Calculated properties

Crystal  Space group  Case  Theory  Exfoliation energy in HSE06+MBD [meV/Å²]
Te2SO7  Pmn2_1  scheme: MBD, parts: layers  HSE06+MBD (on r2SCAN+D4's structures)  38.6
As2Te3  P-31c  scheme: MBD, parts: layers  HSE06+MBD (on r2SCAN+rVV10's structures)  11.2